Calculated properties

r2SCAN gives orthorhombic strontium arsenide (Sr3As2) [Fdd2] (remark: doubtful) a directionally averaged hole effective mass (harmonic mean) of 1.652 mₑ. PBEsol+DMFT predicts that monoclinic AlCoPt [C2/m] has a calculated band gap of 0.00 eV. r2SCAN gives tetragonal Ba2CdZn7 [P-4m2] (ε_[110] = +1%, uniaxial) a DOS within ~0.2 eV of EF of 0.667 states/eV per atom, an E_strain of -0.042 meV/atom and a uniaxial tensile stress (negative in compression) of 0.013 GPa. r2SCAN predicts that Sr4Al2C [I41/amd] has an average volume per atom of 31.2 Å3/atom. PBEsol predicts that hexagonal BaSi2SrZn2 [P-6m2] has an E_form of -0.42 eV per atom. HSEsol predicts that cubic CoLiSiZr [F-43m] has a bulk modulus B0 of 165 GPa. LDA gives tetragonal Br2Ca3Fe2O5 [I4/mmm] (under biaxial strain of -4.5% in the (001) plane) a DOS within ~0.4 eV of EF of 0.423 states/eV per atom, a spin polarization near the Fermi level of -36.03 % and a largest local spin magnetic moment μ_spin of 2.815 Bohr magnetons. MN15-L predicts that orthorhombic F6NO2Pt [Cmmm] has a DOS within ~0.2 eV of EF of 0.506 states/eV per atom, a spin polarization near the Fermi level of -97.36 % and a largest local spin magnetic moment μ_spin of 0.502 Bohr magnetons. HSEsol predicts that tetragonal AlPo2Tl [I4/mcm] (under biaxial strain of +3% in the (001) plane) has a calculated band gap of 0.51 eV. PET-OMat-S (machine-learned potential) gives cubic Cr3Ge [Fm-3m] (under biaxial strain of -0.5% in the (111) plane) an average volume per atom of 12.7 Å3/atom. HSE06+D3(BJ) gives monoclinic C20H12Cl2N4O4 [Cc] (remark: doubtful: it includes the strain energy of another functional's geometry) an E_form of -0.14 eV per atom. SevenNet-0 (machine-learned potential) predicts that monoclinic O11Sb2SrTa2 [Cm] has an average volume per atom of 16.0 Å3/atom.